{"compound": "WMo", "space_group": "Ama2, No. 40", "method": "r2SCAN", "length of lattice vector a [Å]": 5.061, "b lattice parameter [Å]": 7.127, "cell length c [Å]": 7.129, "density [g cm⁻³]": 14.45, "average nearest-neighbour interatomic distance [Å]": 2.596, "distance from tungsten to the closest atom in its first coordination shell [Å]": 2.519}
{"compound": "SnGe", "space_group": "P6_3/mmc, No. 194", "method": "WC", "remark": "doubtful: it includes the strain energy of another functional's geometry", "total energy per atom referenced to the wurtzite (B4) structure [meV per atom]": 94.90}